Q: What does ωB97M-V//ωB97X-D3(BJ) give for the gas-phase dissociation SiMe2F → SiMeF + CH3 (remark: not checked against measurements)?
A: The bond dissociation energy at 0 K is 2.22 eV.

Q: What does CCSD(T)//ωB97X-D3(BJ) give for the gas-phase dissociation MnF2 → MnF + F (remark: not checked against measurements)?
A: The bond dissociation energy at 0 K is 5.59 eV.